Calculated properties

| Formula | Symmetry | Case | Theory | Remark | Average DOS within approximately ±0.2 eV of the Fermi level [states/eV per atom] |
|---|---|---|---|---|---|
| Ba₂AuCu | Fm3̄m | (110)-oriented surface, film 11.0 angstroms in thickness | DFT-HSE06 | doubtful | 0.796 |